Simulation summary

- GaAl₃AsSb₃ (Amm2): PBEsol+D3(BJ) formation energy -0.08 eV per atom